MnSc6Sn2 (P-62m, hexagonal), 119Sn Mössbauer spectrum by DFT-r2SCAN -> Sn isomer shift δ (vs. CaSnO3 or SnO2) 1.78 mm/s, electric quadrupole splitting at the tin nucleus -0.72 mm/s, electric field gradient V_zz at Sn 8.63 ×10²¹ V/m², asymmetry parameter η of the Sn EFG tensor 0.00
IrNiSn4 (P4/mmm, tetragonal), 119Sn Mössbauer spectrum by DFT-r2SCAN -> Sn isomer shift δ (vs. CaSnO3 or SnO2) 1.79 mm/s, electric quadrupole splitting at the tin nucleus -0.34 mm/s, electric field gradient V_zz at Sn 3.56 ×10²¹ V/m², asymmetry parameter η of the Sn EFG tensor 0.96
Ag6Zn6Sn (Immm), 119Sn Mössbauer spectrum by DFT-r2SCAN -> Sn isomer shift δ (vs. CaSnO3 or SnO2) 2.81 mm/s, electric quadrupole splitting at the tin nucleus -1.07 mm/s, electric field gradient V_zz at Sn 12.7 ×10²¹ V/m², asymmetry parameter η of the Sn EFG tensor 0.27
As2O8SnSr (P-3, trigonal), 119Sn Mössbauer spectrum by DFT-r2SCAN -> Sn isomer shift δ (vs. CaSnO3 or SnO2) -0.06 mm/s, electric quadrupole splitting at the tin nucleus 0.39 mm/s, electric field gradient V_zz at Sn -4.75 ×10²¹ V/m², asymmetry parameter η of the Sn EFG tensor 0.00
Pd3SnSr (Imma, orthorhombic), 119Sn Mössbauer spectrum by DFT-r2SCAN -> Sn isomer shift δ (vs. CaSnO3 or SnO2) 1.72 mm/s, electric quadrupole splitting at the tin nucleus 1.69 mm/s, electric field gradient V_zz at Sn -20.2 ×10²¹ V/m², asymmetry parameter η of the Sn EFG tensor 0.24
Rb2SnTe3 (P-1, triclinic), 119Sn Mössbauer spectrum by r2SCAN+rVV10 -> Sn isomer shift δ (vs. CaSnO3 or SnO2) 1.76 mm/s, electric quadrupole splitting at the tin nucleus -1.00 mm/s, electric field gradient V_zz at Sn 10.6 ×10²¹ V/m², asymmetry parameter η of the Sn EFG tensor 0.91
SnTe5Y5 (C2/m, monoclinic), 119Sn Mössbauer spectrum by r2SCAN+rVV10 -> Sn isomer shift δ (vs. CaSnO3 or SnO2) 1.85 mm/s, electric quadrupole splitting at the tin nucleus -0.30 mm/s, electric field gradient V_zz at Sn 3.68 ×10²¹ V/m², asymmetry parameter η of the Sn EFG tensor 0.05
Be2SnSiP4 (I-4), 119Sn Mössbauer spectrum by DFT-r2SCAN -> Sn isomer shift δ (vs. CaSnO3 or SnO2) 1.62 mm/s, electric quadrupole splitting at the tin nucleus 0.06 mm/s, electric field gradient V_zz at Sn -0.78 ×10²¹ V/m², asymmetry parameter η of the Sn EFG tensor 0.00
AsCaSn (P4/nmm, tetragonal), 119Sn Mössbauer spectrum by r2SCAN+rVV10 -> Sn isomer shift δ (vs. CaSnO3 or SnO2) 2.30 mm/s, electric quadrupole splitting at the tin nucleus 1.08 mm/s, electric field gradient V_zz at Sn -13.1 ×10²¹ V/m², asymmetry parameter η of the Sn EFG tensor 0.00
Hf4S8Sn (R-3m, rhombohedral), 119Sn Mössbauer spectrum by DFT-r2SCAN -> Sn isomer shift δ (vs. CaSnO3 or SnO2) 3.99 mm/s, electric quadrupole splitting at the tin nucleus 0.25 mm/s, electric field gradient V_zz at Sn -3.06 ×10²¹ V/m², asymmetry parameter η of the Sn EFG tensor 0.00
Ca2Zn6Sn3 (P-62m), 119Sn Mössbauer spectrum by DFT-r2SCAN -> Sn isomer shift δ (vs. CaSnO3 or SnO2) 1.81 mm/s, electric quadrupole splitting at the tin nucleus 0.54 mm/s, electric field gradient V_zz at Sn -6.02 ×10²¹ V/m², asymmetry parameter η of the Sn EFG tensor 0.75
O8SnTa2Zn2 (C2/c, monoclinic), 119Sn Mössbauer spectrum by DFT-r2SCAN -> Sn isomer shift δ (vs. CaSnO3 or SnO2) 4.30 mm/s, electric quadrupole splitting at the tin nucleus -0.16 mm/s, electric field gradient V_zz at Sn 1.96 ×10²¹ V/m², asymmetry parameter η of the Sn EFG tensor 0.16
La3Sn2Zn3 (Cmcm, orthorhombic), 119Sn Mössbauer spectrum by DFT-r2SCAN -> Sn isomer shift δ (vs. CaSnO3 or SnO2) 1.78 mm/s, electric quadrupole splitting at the tin nucleus 0.68 mm/s, electric field gradient V_zz at Sn -7.40 ×10²¹ V/m², asymmetry parameter η of the Sn EFG tensor 0.82
Ca2SnSe4 (Pbam), 119Sn Mössbauer spectrum by r2SCAN+rVV10 -> Sn isomer shift δ (vs. CaSnO3 or SnO2) 1.45 mm/s, electric quadrupole splitting at the tin nucleus 0.88 mm/s, electric field gradient V_zz at Sn -10.6 ×10²¹ V/m², asymmetry parameter η of the Sn EFG tensor 0.16
Au6MgSn (P4/mmm, tetragonal), 119Sn Mössbauer spectrum by DFT-r2SCAN -> Sn isomer shift δ (vs. CaSnO3 or SnO2) 2.23 mm/s, electric quadrupole splitting at the tin nucleus -0.30 mm/s, electric field gradient V_zz at Sn 3.65 ×10²¹ V/m², asymmetry parameter η of the Sn EFG tensor 0.00
CaGaIrSn (Amm2, orthorhombic), 119Sn Mössbauer spectrum by DFT-r2SCAN -> Sn isomer shift δ (vs. CaSnO3 or SnO2) 1.78 mm/s, electric quadrupole splitting at the tin nucleus -0.92 mm/s, electric field gradient V_zz at Sn 10.9 ×10²¹ V/m², asymmetry parameter η of the Sn EFG tensor 0.32
Fe4Ni15Sn (P4/mmm, tetragonal), 119Sn Mössbauer spectrum by DFT-r2SCAN -> Sn isomer shift δ (vs. CaSnO3 or SnO2) 1.39 mm/s, electric quadrupole splitting at the tin nucleus -0.24 mm/s, electric field gradient V_zz at Sn 2.89 ×10²¹ V/m², asymmetry parameter η of the Sn EFG tensor 0.00
Ga6MgSn (P4/mmm, tetragonal), 119Sn Mössbauer spectrum by DFT-r2SCAN -> Sn isomer shift δ (vs. CaSnO3 or SnO2) 2.71 mm/s, electric quadrupole splitting at the tin nucleus -0.72 mm/s, electric field gradient V_zz at Sn 8.67 ×10²¹ V/m², asymmetry parameter η of the Sn EFG tensor 0.00
Ga3Pt2Sc2Sn (Cm, monoclinic), 119Sn Mössbauer spectrum by DFT-r2SCAN -> Sn isomer shift δ (vs. CaSnO3 or SnO2) 1.60 mm/s, electric quadrupole splitting at the tin nucleus -0.38 mm/s, electric field gradient V_zz at Sn 4.38 ×10²¹ V/m², asymmetry parameter η of the Sn EFG tensor 0.50
CeRh2Sn (Amm2), 119Sn Mössbauer spectrum by DFT-r2SCAN -> Sn isomer shift δ (vs. CaSnO3 or SnO2) 1.57 mm/s, electric quadrupole splitting at the tin nucleus -0.94 mm/s, electric field gradient V_zz at Sn 10.7 ×10²¹ V/m², asymmetry parameter η of the Sn EFG tensor 0.57
Al2Au2Sn (I4/mmm, tetragonal), 119Sn Mössbauer spectrum by DFT-r2SCAN -> Sn isomer shift δ (vs. CaSnO3 or SnO2) 2.85 mm/s
NpS4SnTl2 (P2/m, monoclinic), 119Sn Mössbauer spectrum by r2SCAN+rVV10 -> Sn isomer shift δ (vs. CaSnO3 or SnO2) 3.83 mm/s, electric quadrupole splitting at the tin nucleus -0.13 mm/s, electric field gradient V_zz at Sn 1.53 ×10²¹ V/m², asymmetry parameter η of the Sn EFG tensor 0.56
BaLi2SnTe4 (I-42m, tetragonal), 119Sn Mössbauer spectrum by r2SCAN+rVV10 -> Sn isomer shift δ (vs. CaSnO3 or SnO2) 1.79 mm/s, electric quadrupole splitting at the tin nucleus -0.05 mm/s, electric field gradient V_zz at Sn 0.62 ×10²¹ V/m², asymmetry parameter η of the Sn EFG tensor 0.00
Sn2MoF8 (P-1), 119Sn Mössbauer spectrum by r2SCAN+rVV10 -> Sn isomer shift δ (vs. CaSnO3 or SnO2) 3.78 mm/s, electric quadrupole splitting at the tin nucleus 1.92 mm/s, electric field gradient V_zz at Sn -23.0 ×10²¹ V/m², asymmetry parameter η of the Sn EFG tensor 0.13
Ir3In2Sn2 (C2/m), 119Sn Mössbauer spectrum by DFT-r2SCAN -> Sn isomer shift δ (vs. CaSnO3 or SnO2) 1.80 mm/s, electric quadrupole splitting at the tin nucleus -0.86 mm/s, electric field gradient V_zz at Sn 9.22 ×10²¹ V/m², asymmetry parameter η of the Sn EFG tensor 0.89
Br12CsLi3Sn4 (Im-3, cubic), 119Sn Mössbauer spectrum by r2SCAN+rVV10 -> Sn isomer shift δ (vs. CaSnO3 or SnO2) 4.21 mm/s, electric quadrupole splitting at the tin nucleus -0.05 mm/s, electric field gradient V_zz at Sn 0.61 ×10²¹ V/m², asymmetry parameter η of the Sn EFG tensor 0.00
O14SnTi3Y4 (R-3m, rhombohedral), 119Sn Mössbauer spectrum by DFT-r2SCAN -> Sn isomer shift δ (vs. CaSnO3 or SnO2) 0.12 mm/s, electric quadrupole splitting at the tin nucleus -0.78 mm/s, electric field gradient V_zz at Sn 9.43 ×10²¹ V/m², asymmetry parameter η of the Sn EFG tensor 0.00
BaHgS4Sn (Pnn2, orthorhombic), 119Sn Mössbauer spectrum by r2SCAN+rVV10 -> Sn isomer shift δ (vs. CaSnO3 or SnO2) 1.33 mm/s, electric quadrupole splitting at the tin nucleus 0.88 mm/s, electric field gradient V_zz at Sn -10.1 ×10²¹ V/m², asymmetry parameter η of the Sn EFG tensor 0.60
CHf2Sc2Sn2 (I4/mmm, tetragonal), 119Sn Mössbauer spectrum by DFT-r2SCAN -> Sn isomer shift δ (vs. CaSnO3 or SnO2) 1.74 mm/s, electric quadrupole splitting at the tin nucleus 0.43 mm/s, electric field gradient V_zz at Sn -5.22 ×10²¹ V/m², asymmetry parameter η of the Sn EFG tensor 0.00
AgHoSn (P6_3mc, hexagonal), 119Sn Mössbauer spectrum by DFT-r2SCAN -> Sn isomer shift δ (vs. CaSnO3 or SnO2) 1.68 mm/s, electric quadrupole splitting at the tin nucleus -0.48 mm/s, electric field gradient V_zz at Sn 5.85 ×10²¹ V/m², asymmetry parameter η of the Sn EFG tensor 0.00
Ga2Pd9Sn (P4/mmm, tetragonal), 119Sn Mössbauer spectrum by DFT-r2SCAN -> Sn isomer shift δ (vs. CaSnO3 or SnO2) 1.66 mm/s, electric quadrupole splitting at the tin nucleus -0.05 mm/s, electric field gradient V_zz at Sn 0.62 ×10²¹ V/m², asymmetry parameter η of the Sn EFG tensor 0.00
Mg3Ni8Sn (R3m), 119Sn Mössbauer spectrum by DFT-r2SCAN -> Sn isomer shift δ (vs. CaSnO3 or SnO2) 1.63 mm/s, electric quadrupole splitting at the tin nucleus -0.13 mm/s, electric field gradient V_zz at Sn 1.60 ×10²¹ V/m², asymmetry parameter η of the Sn EFG tensor 0.00